Computed values

r²SCAN gives tetragonal Ga1 Sn1 Sr1 Zn2 in I4mm a permittivity at 633 nm (ε1) of 5.8 and a permittivity at 633 nm (ε2) of 22.
r²SCAN gives La5Pt2 in C2/c a states at the Fermi level per eV per atom of its element (La 5d) of 1.13, a states at the Fermi level per eV per atom of its element (La 4f) of 0.12 and a states at the Fermi level per eV per atom of its element (Pt 5d) of 0.15.
HSE predicts that C3H14N2O11S2U in P2/c has a calculated least direct gap of 4.40 eV, a calculated band gap with spin-orbit coupling of 4.14 eV and a calculated least direct gap with spin-orbit coupling of 4.14 eV.
r²SCAN gives tetragonal Ir2 Ru1 Zn1 in P4/mmm a nearest neighbours (Ru–Ir) of 2.66 Å and a nearest neighbours (Ir–Zn) of 2.69 Å.
r²SCAN gives tetragonal Fe1 Ru5 Sc2 Si2 in P4/mbm a field gradient Vzz (Sc) of -2.60 ×10²¹ V/m², a field gradient's asymmetry (Sc) of 0.54, a quadrupole coupling size (Sc) of 13.8 MHz, a highest NQR line (Sc) of 2.87 MHz, a field gradient Vzz (Si) of 0.63 ×10²¹ V/m² and a field gradient's asymmetry (Si) of 0.43.
r²SCAN predicts that monoclinic Sc2 Se4 Y1 in P2/m has an elastic constant (C46) of 10.8 GPa.
r²SCAN gives monoclinic Au6 Mn1 Zn2 in C2/m a nearest neighbours (Mn–Au) of 2.67 Å and a nearest neighbours (Au–Zn) of 2.68 Å.
r²SCAN gives tetragonal Ir4 Sc3 Ti1 in P4/mmm a reflectance (450 nm) of 45 %, a reflectance (550 nm) of 48 %, a reflectance (633 nm) of 58 % and a reflectance (650 nm) of 60 %.